First-principles data

pristine (001) facet of C54-type TiSi2, Sn atom (bonded to 2 N, and to 2 Si of the surface) of intact adsorbed Sn(NMe2)4, surface coverage 0.64 nm⁻² by r2SCAN ΔSCF on r2SCAN+rVV10 geometries (remark: not checked against measurements; the thin slab distorts; the surface is metastable, as it has a lower form; partly dissociated, with a bond stretched by over 18%; at best metastable, as a reacted form is lower) -> core-level Sn 3d5/2 binding-energy shift (relative to Sn bonded to 4 N in gaseous Sn(NMe2)4, after adding the adsorbate-free surface's work function) -1.92 eV, initial-state part of the Sn 3d5/2 shift (relative to Sn bonded to 4 N in gaseous Sn(NMe2)4, after adding the adsorbate-free surface's work function) 0.52 eV, final-state (screening) part of the Sn 3d5/2 shift (relative to Sn bonded to 4 N in gaseous Sn(NMe2)4, after adding the adsorbate-free surface's work function) -2.44 eV